DFT results

bare (0001) face of ruthenium, reaction C6H18NSi2* + H2 → SiMe3(NHSiMe3) + H* at a full inhibitor layer of hexamethyldisilazane (bound by SiMe3(NHSiMe3) → Si2C6H18N* + ½ H2; 1.9 per nm²), 1.57 nm² cell, gas at 10 Pa
functional: transition-state theory on rev-vdW-DF2//r²SCAN+rVV10
remark: r2SCAN+rVV10 missed its lab check on layers' densities and losses
Ea,des of the gaseous product at 250 °C (Arrhenius): 0.84 eV
log10 of the first-order rate constant for desorption of the gaseous product in s⁻¹ at 250 °C: 9.4

pristine TiN(100), RuO4 adsorbed on a full inhibitor layer of methanesulfonic acid (bound by MeSO3H → CH3SO3* + ½ H2; 5.6 per nm²), less one molecule per cell,, 1.78 nm² cell
functional: r²SCAN+rVV10
d_min(O_molecule–Ti_surface): 1.75 Å
z-position of the precursor Ru relative to the top heavy atom of the undisturbed layer: -0.7 Å
sum of the Bader net atomic charges over the adsorbed molecule: -1.44 e

amine-functionalized monoclinic HfO2(001) bearing 3.8 bridging NH2 and 3.8 bridging OH groups per square nanometer, MoF6 adsorbed, 1.06 nm² cell, gas at 10 Pa
functional: transition-state theory on r²SCAN+rVV10
remark: not checked against measurements; includes a surface proton's move; the slab has a lower form
log10 θeq of the intact molecule at 250 °C, neglecting reactions: -0.3

CoSi2(111) terminating in a Si-Co-Si sandwich layer, without adsorbates, reaction HfCl4 → HfCl3* + Cl* at a full inhibitor layer of butanethiol (bound by BuSH → C4H9S* + H*; 3.6 per nm²), less one molecule per cell,, 1.10 nm² cell, gas at 10 Pa
functional: transition-state theory on optB88-vdW//r²SCAN+rVV10
remark: not checked against measurements; from a constrained structure, not a true saddle; the top may be a constrained point on the way into the layer; with estimated vibrations
Arrhenius Ea of the reaction from the adsorbed state at 250 °C: 0.42 eV
log10 k_fwd (k_fwd in s⁻¹, adsorbed reactant) at 250 °C: 9.0
common logarithm of the rate coefficient for the reverse process (per second) at 250 °C: 9.6
lg(rf / s⁻¹) per site, reverse reaction excluded, T = 250 °C: 3.4

OH-terminated amorphous SiO2 (4.1 OH nm⁻²), dicarbonyl(cyclopentadienyl)cobalt adsorbed on a full inhibitor layer of acetic acid (bound by AcOH + OH* → C2H3O2* + H2O; 3.4 per nm²), 1.45 nm² cell
functional: r²SCAN+rVV10
remark: one patch of a glass that a learned potential made; the slab has a lower form
shortest oxygen–carbon distance, from the molecule to an inhibitor: 2.85 Å
z-position of the precursor Co relative to the top heavy atom of the undisturbed layer: -0.3 Å
sum of the Bader net atomic charges over the adsorbed molecule: 0.01 e

amorphous WO3 with 4.1 × 10¹⁴ OH/cm² (model of W native oxide), reaction [C4H9O3P]H* + HfCl4 → [C4H9O3P]HfCl3* + HCl at a full inhibitor layer of butylphosphonic acid (bound by BuPO3H2 + OH* → PC4H10O3* + H2O; 1.4 per nm²), 1.46 nm² cell, gas at 10 Pa
functional: transition-state theory on rev-vdW-DF2//r²SCAN+rVV10
remark: not checked against measurements; an unconfirmed saddle; one patch of a glass that a learned potential made; with estimated vibrations
Arrhenius Ea of the reaction from the adsorbed state at 250 °C: 0.38 eV
log10 k_fwd (k_fwd in s⁻¹, adsorbed reactant) at 250 °C: 9.3
log10 of the reactive sticking coefficient at 250 °C: -0.1

Si(100)-(2×1), with one Cl on each dimer atom, reaction Cl* + Si3H8 → H* + SiH(SiH3)2Cl, 1.18 nm² cell, gas at 10 Pa
functional: transition-state theory on rev-vdW-DF2//r²SCAN+rVV10
remark: this method missed its lab check on sticking probabilities; with estimated vibrations
Arrhenius Ea of the reaction from the adsorbed state at 250 °C: 1.50 eV
log10 k_fwd (k_fwd in s⁻¹, adsorbed reactant) at 250 °C: -3.2
common logarithm of the rate coefficient for the reverse process (per second) at 250 °C: -2.1
log10 of the reactive sticking coefficient at 250 °C: -17.3

Cu(100) with a c(2×2) Cl overlayer at half-monolayer coverage in fourfold hollows, reaction RuO4 → RuO3(Cl)* + O* (insertion of its Ru=O into the surface's bond to Cl, with what it took from the surface in brackets, in which further bonds part too), 1.01 nm² cell
functional: rev-vdW-DF2//r²SCAN+rVV10
remark: r2SCAN+rVV10 missed its lab check on barriers; a higher saddle may lie on the way; the saddle may be that of another motion
ETS − EIS, with the adsorbed state as initial state (IS): 1.32 eV
ETS relative to the separated reactants: 1.05 eV